According to r2SCAN+rVV10, the reaction C5H14NSi* → CH2* + C4H12NSi* at a full inhibitor layer of (dimethylamino)trimethylsilane (bound by SiMe3(NMe2) → SiC5H14N* + ½ H2; 0.9 per nm²) on bare NiSi(010) slab cut from the Pnma cell with b as its shortest edge (in-plane cell area 1.13 nm²) (remark: the slab has a lower form) has a transition-state Bader charge of the reacting Ni atom of -0.49 e, a transition-state Bader charge of the reacting C atom of -1.29 e and a transition-state Bader charge of the reacting N atom of -1.54 e.